## Mg2Sc4Te7Se (space group R3m), no spin
r2SCAN+rVV10 results
density ρ: 4.68 g/cc
atomization energy per atom: 4.26 eV per atom

## Mn2TaSi (space group Fm-3m)
r2SCAN+rVV10 results
density ρ: 10.76 g/cc
energy above the convex hull of competing phases: 151 meV atom⁻¹
atomization energy per atom: 5.32 eV per atom
D(E_F): 0.66 per eV per atom

## RaMnO3 (space group P63/mmc)
r2SCAN+U results
density ρ: 7.54 g/cc
energy above the convex hull of competing phases: -44 meV atom⁻¹

## HfGe7O16 (space group Fmmm)
DFT (r2SCAN) results
density ρ: 6.71 g/cc
energy above the convex hull of competing phases: 57 meV atom⁻¹
atomization energy per atom: 5.30 eV per atom

## Ir5Pt6Cu4 (space group P-3m1)
DFT (r2SCAN) results
density ρ: 18.81 g/cc
energy above the convex hull of competing phases: 24 meV atom⁻¹
atomization energy per atom: 5.75 eV per atom
D(E_F): 0.74 per eV per atom

## NaZn2Ta2F15 (space group R-3c)
DFT (r2SCAN) results
density ρ: 4.58 g/cc
energy above the convex hull of competing phases: 33 meV atom⁻¹
atomization energy per atom: 4.84 eV per atom

## NbSbO5 (space group P-1)
DFT (r2SCAN) results
density ρ: 5.89 g/cc
energy above the convex hull of competing phases: -28 meV atom⁻¹
atomization energy per atom: 5.49 eV per atom

## Ca24Mg7PtO32 (space group C2/m)
PBE0 results
density ρ: 3.74 g/cc

## Rb7Bi4Hf3TaO18 (space group Pm)
DFT (r2SCAN) results
density ρ: 6.68 g/cc
energy above the convex hull of competing phases: 52 meV atom⁻¹
atomization energy per atom: 5.09 eV per atom

## Hf32CuC28S8 (space group P-3m1)
DFT (r2SCAN) results
density ρ: 11.08 g/cc
energy above the convex hull of competing phases: 42 meV atom⁻¹
atomization energy per atom: 7.64 eV per atom
D(E_F): 0.12 per eV per atom

## Rb2Sr2GeNb2O10 (space group I4mm)
DFT (r2SCAN) results
density ρ: 5.28 g/cc
energy above the convex hull of competing phases: 85 meV atom⁻¹
atomization energy per atom: 5.63 eV per atom

## Ti7N8 (space group Cmmm)
DFT (r2SCAN) results
density ρ: 4.98 g/cc
energy above the convex hull of competing phases: 29 meV atom⁻¹
atomization energy per atom: 6.57 eV per atom
D(E_F): 0.28 per eV per atom

## ditungsten trinitride (space group P63/mcm)
DFT (r2SCAN) results
density ρ: 12.63 g/cc
energy above the convex hull of competing phases: -117 meV atom⁻¹
atomization energy per atom: 6.63 eV per atom
D(E_F): 0.03 per eV per atom

## ordered In0.5Al0.5PO4 (space group C2/m)
DFT (r2SCAN) results
density ρ: 4.24 g/cc
energy above the convex hull of competing phases: 17 meV atom⁻¹
atomization energy per atom: 5.50 eV per atom

## LiTa3S6 (space group P6322)
DFT (r2SCAN) results
density ρ: 6.50 g/cc
energy above the convex hull of competing phases: -10 meV atom⁻¹
atomization energy per atom: 5.66 eV per atom
D(E_F): 0.42 per eV per atom

## In5O5(OH)Cl4 (space group P21/m)
optB86b-vdW results
density ρ: 4.87 g/cc
energy above the convex hull of competing phases: 24 meV atom⁻¹